Calculated properties

According to r²SCAN+U, tetragonal Ba2Eu2Cu2Ti2O11 (P4/mmm, No. 123) has a Ba 5d partial density of states at the Fermi level per eV per Ba atom of 0.008, a Eu 5d partial density of states at the Fermi level per eV per Eu atom of 0.010, a Eu 4f partial density of states at the Fermi level per eV per Eu atom of 1.93, a Cu 3d partial density of states at the Fermi level per eV per Cu atom of 0.098, a Ti 3d partial density of states at the Fermi level per eV per Ti atom of 0.012 and an O 2p partial density of states at the Fermi level per eV per O atom of 0.14.